First-principles data

crystal; space group; system; theory; remark; result
CO2 adsorbed on hydroxylated wurtzite ZnO(10-10), with 3.0 terminal OH, 3.0 bridging OH and 3.0 H2O per nm²; -; non-dissociative adsorption, θ = 0.75 nm⁻²; r2SCAN+rVV10; at best metastable, as a reacted form is lower in r2SCAN+rVV10; "q_ads (Bader, net) -0.02 e; vacuum level shift ΔE_vac due to adsorption 0.00 eV"
bixbyite In2O3; Ia-3; interstitial O next to interstitial O, in its lowest form at each charge; DD-r2SCAN; not checked against measurements; "transition level ε(+/0) measured from the VBM 1.52 eV; pressure dependence of the (+1/0) level above EV, d(ET − EV)/dP -9 meV/GPa; pressure coefficient of EC − ε(+1/0) 44 meV/GPa"
Al; Fm-3m; cleavage through a sheet of Ga on Al sites in the (111) plane, 3.63 Ga per nm² or 1 per 4 primitive cells of the plane, neutral cell, cut between atomic planes 2.30 Å apart; PBEsol on rescaled r2SCAN geometries; the same calculation in r2SCAN missed its lab check; "E_seg per Ga atom (bulk → relaxed cleavage surface, negative values weaken cohesion) -0.20 eV; relative change in relaxed work of separation with respect to the pure crystal -6.0 %"
SiH2I2 adsorbed on dried amorphous SiO2, with strained, exposed Si and 1.4 free OH per nm²; -; coverage 0.69 per nm², intact; r2SCAN+rVV10; "one small patch, and a learned potential made the glass; the surface is metastable, as it has a lower form; at best metastable, as a reacted form is lower in r2SCAN+rVV10"; "slab deformation energy 0.03 eV; adsorbate contribution to the deformation energy 0.02 eV; interaction energy between the deformed adsorbate and the deformed surface -0.71 eV; nonlocal vdW term of the adsorption energy -0.44 eV; change in zero-point energy upon adsorption 0.02 eV; highest harmonic vibrational frequency of the adsorbate 2316 cm-1"
clean (110) facet of W; -; reaction Si(nPr)(OMe)3 → Si(nPr)(OMe)2* + OMe* (Si(nPr)(OMe)3 = trimethoxy(propyl)silane), supercell area of 1.13 nm²; optB88-vdW//r2SCAN+rVV10; r2SCAN+rVV10 missed its lab check on barriers; ETS − E(separated reactants) -1.91 eV
clean Ta(110) single-crystal surface; -; ordered monolayer of the carboxylic acid C19H38O2 (R-COOH → RCOO* + ½ H2, R = octadecyl), grafting density 3.72 molecules/nm², 2 per simulation cell; rev-vdW-DF2; "this kind of calculation missed its lab check; such changes were mostly too negative; a carboxylate has bent over, and binds through its carbon too"; work function difference (coated minus uncoated) -1.78 eV
amorphous In-Ga-Zn oxide (In:Ga:Zn = 4:2:3); -; "In atom (bonded to 6 O; 3.79 Å from the defect) at an O vacancy (charge 0; the missing O was bonded to 1 In, 1 Ga and 1 Zn; nearest metals Ga at 1.5 Å, Zn at 1.6 Å, In at 2.1 Å, In at 3.2 Å and In at 3.4 Å)"; HSE06 on r2SCAN geometries; "such values missed their lab check, which had only other elements; a learned potential made the glass"; ¹¹⁵In quadrupolar coupling constant C_Q 144 MHz
4H-SiC; P63mc; O on C's site next to S on C's site, 4H polytype, charge +2, C1 symmetry; PBEsol at r2SCAN's lattice; -; average O–Si bond length over 2 bonds to the defect O 1.761 Å
amorphous InZnO_x (In/Zn = 1/1); -; "In atom (bonded to 5 O and 1 H; to 6 O without the defect; 2.10 Å from the defect) at an O vacancy holding two H (charge 0; as two H on metals; the missing O was bonded to 2 In and 1 Zn; nearest metals Zn at 1.9 Å, In at 2.0 Å, In at 2.1 Å, In at 3.1 Å and In at 3.4 Å)"; LAK on r2SCAN geometries; "such values missed their lab check, which had only other elements; a learned potential made the glass; includes a lasting rearrangement of the glass; the sign means little, as η is near 1"; ¹¹⁵In quadrupolar coupling constant C_Q -313 MHz
electron-induced heterolysis C2H5F → CH2F⁺ + CH3⁻ in the gas phase; -; parent molecule: fluoroethane; r2SCAN-D4//ωB97X-D3(BJ); not checked against measurements; thermochemical reaction threshold ΔE(0 K) 12.96 eV
gas-phase reaction (SiF3)2O⁻ → SiF3OSiF2⁻ + F; -; parent molecule: hexafluorodisiloxane; ωB97M-V//ωB97X-D3(BJ); "not checked against measurements; the ion is at best metastable"; dissociation energy at 0 K 4.09 eV
c-silicon; -; substitutional tellurium impurity (TeSi), +2 charge state, excluding phonon scattering by free carriers; PBEsol (partly with r2SCAN force constants) + T-matrix and Boltzmann transport; "the same calculation in r2SCAN missed its lab check on dopants that give free carriers; rough, as it's largely extrapolated to long waves"; kL (300 K, defect conc. 1e21 cm⁻³) 20.6 W/(m·K)
HfCl4 + AlH(CH3)2 → HfHCl3 + Al(CH3)2Cl (gas-phase ligand exchange); -; -; collision-limit rate theory on CCSD(T)//ωB97X-D3(BJ); "not checked against measurements; no saddle was found, and the real rate may be far lower"; "common logarithm of an upper bound on the second-order rate coefficient in cm³ molecule⁻¹ s⁻¹ at 100 °C in the infinite-pressure limit -12.7; common logarithm of an upper bound on the second-order rate coefficient in cm³ molecule⁻¹ s⁻¹ at 200 °C in the infinite-pressure limit -11.8; common logarithm of an upper bound on the second-order rate coefficient in cm³ molecule⁻¹ s⁻¹ at 300 °C in the infinite-pressure limit -11.2; common logarithm of an upper bound on the second-order rate coefficient in cm³ molecule⁻¹ s⁻¹ at 400 °C in the infinite-pressure limit -10.8"
wurtzite gallium nitride; -; platinum at the gallium position (PtGa), total magnetic moment 2 μB for q = +1 and 3 μB for q = 0; HSE06 hybrid DFT; such barriers missed their lab check, and real ones can be far lower; "classical electron-capture energy barrier from the crossing of the configuration-coordinate curves, initial charge +1 1.02 eV; Marcus barrier for electron capture in charge state +1 1.22 eV; Marcus barrier height for hole trapping at the defect with charge 0 0.09 eV"
gaseous Ni(EtCp)2; -; name: bis(ethylcyclopentadienyl)nickel; ωB97M-V without VV10//ωB97X-D3(BJ); -; μ 0.47 D
Σ5 (310)[001] symmetric tilt GB in CsCl-type RuAl with Ta on Al sites; -; solute coverage of 3.55 nm⁻²; PBEsol + Landauer transport; "the same calculation in r2SCAN missed its lab check on pure metals' clean boundaries; the solute hardly binds there; the solute's site lies off the boundary plane; may not be converged"; "change in specific resistance relative to the clean grain boundary 0.15 fΩ m²; RA 2.39 fΩ m²; mean electron reflection probability 75.8 %; ballistic Landauer conductance per unit area 0.3171 ×10¹⁵ S/m²"
added ruthenium atom in sp²-hybridized amorphous BN; -; q = +1, cell-to-cell mean; DD-PBE0 on r2SCAN geometries; "not checked against measurements; the glass is a bond-switching model; an electronic state is unsure; a saddle is unconfirmed"; effective migration barrier over 10 Å, measured from the lowest site 2.06 eV
gas-phase dissociative electron attachment e⁻ + SnMe2(SiH3) → SnMe2⁻ + SiH3; -; -; ωB97M-V//ωB97X-D3(BJ); not checked against measurements; thermochemical reaction threshold ΔE(0 K) 0.94 eV
non-crystalline Al2O3 with 7.2 surface OH groups per square nanometer; -; "reaction [C2H3O2]* + MoF6 → F* + [C2H3O2]MoF5* at a full inhibitor layer of acetic acid (bound by AcOH + OH* → C2H3O2* + H2O; 5.4 per nm²), less one molecule per cell,, in-plane cell area 1.11 nm², pressure of the gas 10 Pa"; transition-state theory on r2SCAN+rVV10; "not checked against measurements; from a constrained structure, not a true saddle; one patch of a glass that a learned potential made; the product can fall back, so it assumes a further step that takes 1 s; the reference layer relaxed to a lower form; the slab has a lower form; with estimated vibrations"; "log10 of the net turnover frequency in s⁻¹ at 250 °C, neglecting competing reactions -14.7; log10 of the net turnover frequency in s⁻¹ at 400 °C, neglecting competing reactions -14.3; log10 of the net turnover frequency in s⁻¹ at 550 °C, neglecting competing reactions -14.0"
ditungsten carbide (W2C); P-31m, No. 162; Si_i migration; HSE06 on r2SCAN geometries; "not checked against measurements; a hybrid on so coarse a k-mesh is unreliable in a metal"; migration energy in the (001) plane 1.15 eV
w-Al0.75Sc0.25N:(Zn,O) with Zn substituting 4.17% of cations and O substituting 4.17% of anions; -; cell and ions relaxed to zero stress, one Al34Sc12Zn2N46O2 SQS cell, single ferroelectric domain; DFT (PBEsol); the same calculation in r2SCAN+rVV10 missed its lab check; "piezoelectric coefficient d33 18.1 pm/V; piezoelectric coefficient d31 -6.8 pm/V; piezoelectric coefficient d15 -3.1 pm/V; clamped-film piezoelectric coefficient d33,f along c 10.51 pm/V"
gas-phase dissociative electron attachment e⁻ + SnH2(vinyl) → SnH(vinyl)⁻ + H; -; -; CCSD(T)//ωB97X-D3(BJ); not checked against measurements; thermochemical reaction threshold ΔE(0 K) 0.81 eV
gas-phase reaction ZnCl(OEt) → ZnCl + OEt; -; -; CCSD(T)//PBE0-D3(BJ); not checked against measurements; enthalpy of bond dissociation at 298 K 365.0 kJ/mol
Si-rich hydrogenated amorphous silicon nitride (a-SiN:H, 13 at.% H, Si52N56H16 supercell); -; reaction Si-Si + H2O → Si-OH + H-Si of one molecule with one Si-Si bond, at one 2.5 Å bond picked as typical, with the attacked Si bonded to 3 N and 1 Si, and the leaving Si to 3 N and 1 Si at angles of 81°, 109° and 133° to the bond, at the transition state; r2SCAN+rVV10; "the glass is a bond-switching model; the attacked bond doesn't fully break"; "QTAIM charge of the attacked Si center 2.74 e; net atomic charge of the leaving Si from Bader analysis 2.33 e; Bader charge q of the O from the incoming molecule -1.37 e; Bader charge on the transferred H atom 0.11 e"
wurtzite-structure Al0.75Sc0.25N with 18.8% cation-site occupancy by titanium and 6.25% charge-compensating metal-site vacancies; -; cell and ions relaxed to zero stress, one Al24Sc12Ti9N48 SQS cell, single ferroelectric domain; r2SCAN meta-GGA; not checked against measurements; "elastic constant C11 277 GPa; elastic constant C12 149 GPa; elastic constant C13 126 GPa; elastic constant C33 136 GPa; elastic constant C44 104 GPa"
the gas-phase dissociative electron attachment e⁻ + Y(NH2)3 → Y(NH2)2⁻ + NH2; -; -; PBE0-D3(BJ)//ωB97X-D3(BJ); not checked against measurements; thermochemical reaction threshold ΔE(0 K) 3.35 eV
polar orthorhombic (Pca21) Hf0.5Zr0.5O2 with uncompensated vacancies on 4.69% of the O sites; -; stress-free, one quasi-random Hf16Zr16O61 cell; HSE06 hybrid DFT; not checked against measurements; "a lattice parameter 5.250 Å; lattice parameter b 5.047 Å; cell parameter c 5.048 Å"
hydroxylated m-HfO2(001) (7.6 bridging OH nm⁻²) after exchange of 5.7 OH nm⁻² for Br; -; cell area 1.05 nm²; r2SCAN+rVV10; from a provisional projection; "average Br–Hf ICOHP of added Br bonded to 2 Hf -3.12 eV; average covalent bond order ICOBI between Br and Hf for newly added Br bonded to 2 Hf 0.52"
zinc-blende GeSi; -; nitrogen interstitial (N_i), ordered model, q = -1, without phonon-carrier scattering; HSE06 (partly with r2SCAN force constants) + T-matrix and Boltzmann transport; "the same calculation in r2SCAN missed its lab check on dopants that give free carriers; from a small supercell, whose images affect the defect strongly; the real, disordered material conducts heat much less well"; "defect concentration for a 10% reduction in lattice thermal conductivity at room temperature 3.1e+18 per cm³; defect concentration for a 50% reduction in lattice thermal conductivity at room temperature 4.8e+19 per cm³"
interstitial H at the Σ5 (310)[001] symmetric tilt grain boundary in L12 Al3Sc; -; 1.89 solute atoms per nm²; r2SCAN meta-GGA; -; "nearest-neighbour H–Al spacing (minimum) 1.87 Å; nearest-neighbour H–Sc spacing (minimum) 2.03 Å; grain boundary expansion relative to the clean boundary, measured along the boundary normal 0.05 Å"
amorphous Ga-Zn oxide (Ga:Zn = 1:1); -; "Zn atom (bonded to 4 O; 3.13 Å from the defect) at interstitial H (charge -1; as H on metal; nearest metals Ga at 1.6 Å, Ga at 2.2 Å, Ga at 3.0 Å, Zn at 3.1 Å and Zn at 3.3 Å)"; r2SCAN meta-GGA; "such values missed their lab check; a learned potential made the glass; usually not the lowest form at this charge"; "⁶⁷Zn quadrupolar coupling constant C_Q -12.3 MHz; asymmetry parameter η of the electric field gradient tensor 0.51"
the gas-phase reaction TeCl(OiPr) → TeCl + OiPr; -; -; PBE0-D3(BJ); -; "interatomic distance from tellurium to the oxygen atom of the leaving ligand in the reactant 1.930 Å; total Wiberg-Mayer bond order to the leaving ligand 0.86; relaxed force constant of the bond that breaks 345 N/m; net Bader charge on the leaving group in the reactant -0.52 e; electronic dissociation energy to unrelaxed fragments 256 kJ/mol"